Calculated properties

- BP, (110) film, roughly 11 Å in thickness, outermost P sites occupied by As: DFT (LDA) calculated VBM–CBM gap 0.25 eV
- monoclinic Al3Ga3As4Sb2 in Cm: DFT-PBE enthalpy of formation -0.32 eV per atom
- trigonal GeSe2 in P-3m1, sheet, 1 monolayer: RPBE+SOC electronic density of states near the Fermi level (within about 0.2 eV) 0.260 states/eV per atom
- β1-Cu3Al, (110) facet, 6.2-Å-thick slab: PET-MAD-S 1.6 (machine-learned potential) surface energy σ 1.63 J m⁻²
- monoclinic ordered Ga0.5Al0.5N in Cm, Zn substituting for Ga (site 1 of 3), site fraction 1/9: DFT-PBEsol substitution energy E_sub 2.62 eV
- LaBr2Cl in Pm, Ca substituting for La (next to 7 Br and 2 Cl), 25% Ca: PW91 calculated largest energy gap near the Fermi level 3.055 eV, calculated gap between the highest occupied and lowest unoccupied levels 0.060 eV
- orthorhombic ordered Sn0.5Ge0.5TiO4 in Pmmm: DFT-r2SCAN enthalpy of formation -2.54 eV per atom
- PdNiSi2 in Pmn21: DFT-PBEsol GH 73.32 GPa, aggregate Young's modulus Y (VRH) 193.2 GPa
- Ba4Hf2Zr2S11O in I4/mmm: AM05 (remark: doubtful) hole effective mass (harmonic mean over directions) 0.603 m0
- orthorhombic W2MoSi6 in Immm, (001) facet, 9.7-Å-thick slab: DFT-PBE surface energy σ 2.69 J m⁻²
- rhombohedral CdCl2 in R-3m, sheet, 2-layer slab: DFT (LDA) conduction band minimum below the vacuum level 4.63 eV
- LiCoAs in P4/nmm, (100) surface, 9.4 Å film: WC electronic density of states near the Fermi level (within about 0.2 eV) 0.647 states/eV per atom